Computed values

Q: What does HISS give for the N_O defect in amorphous Ga₂O₃ (Ga–O bond distances of 1.85, 1.85 and 1.96 Å at this oxygen site before the defect is introduced) (remark: a learned potential made the glass; not checked against measurements, and a related check on crystals missed; a single hole may be bound too weakly; one site in one model)?
A: The effective electron–electron correlation energy U is 0.71 eV.

Q: What does HSE06 (relaxed in HSE06) give for a molecule of O₂ occupying an interstice of an amorphous InGaZnO₄ network quenched at 3 kelvin per picosecond (void-adjacent site whose q = 0 configuration is triplet O₂ with neither O metal-bound) (remark: a learned potential made the glass; not checked against measurements, and a related check on crystals missed; one site in one model)?
A: The effective electron–electron correlation energy U is 0.30 eV.